Simulation summary

the reaction MoO2Cl2* + B* → MoO2Cl* + BCl* on Mo(321) by rev-vdW-DF2 (remark: this method puts whole depositions too far uphill) => reaction energy (each species adsorbed separately) 0.10 eV
bare W(110), reaction TiCl4 → TiCl3* + Cl* (dissociative adsorption), 1.13 nm² cell by RPBE//r²SCAN+rVV10 (remark: not checked against measurements; other bonds change too) => reaction energy (from the separated reactants to the product) -1.69 eV
the reaction NbI* → Nb* + I* on Si-terminated NbSi2(10-12) by rev-vdW-DF2 (remark: this method puts whole depositions too far uphill; the surface itself rearranges) => reaction energy (each species adsorbed separately) 0.63 eV
methylated amorphous SiO2 (a model of SiOCH), with 2.8 Si-CH3 and 1.4 OH per nm², carrying the product of O-H* + Ru(EtCp)(dmpd) → O-Ru(EtCp)* + Hdmpd, reaction Ru(EtCp)* + H2 → RuH* + EtCpH, slab cell with a surface area of 1.45 nm² by ωB97M-V//r²SCAN+rVV10 (remark: not checked against measurements; one patch of a glass that a learned potential made; the precursor's own reaction is doubtful; the slab may have a lower form) => reaction energy (from the separated reactants to the separated products, with the surface annealed) 2.87 eV
reaction cod* → cyclo[CH2CH2CHCHCH2CHCHCH]* + H* on Si-terminated PtSi(011) (axes b < a < c), cod: 1,5-cyclooctadiene by RPBE//rev-vdW-DF2 (remark: not checked against measurements; the surface itself rearranges) => reaction energy (each species adsorbed separately) 0.26 eV
SiC(CH₃)(NCH₃)₂_ads → Me-amd_ads + Si_ads on the (111) face of Ir, Me-amd: N,N'-dimethylacetamidinate by RPBE//rev-vdW-DF2 (remark: not checked against measurements) => reaction energy (each species adsorbed separately) -3.04 eV
Si₃N₄(0001) (β phase, bare surface), etch step *NH2 + *NH → *N + NH3(g) (NH3 forming from NH2 and a neighbouring NH; once the site has reacted with 3 HCl), A = 1.50 nm² per surface cell by r²SCAN+rVV10 (remark: not checked against measurements; the initial surface may have a lower form; the surface is metastable, as it has a lower form) => reaction energy (to the separated products) 1.74 eV, reaction energy (to the adsorbed products, before desorption) -0.38 eV
the reaction CH3N(CH3)CHO* + O* → CH3N(CH3)CO* + OH* on Cu(111) by r²SCAN+rVV10//rev-vdW-DF2 (remark: not checked against measurements) => reaction energy (each species adsorbed separately) -0.28 eV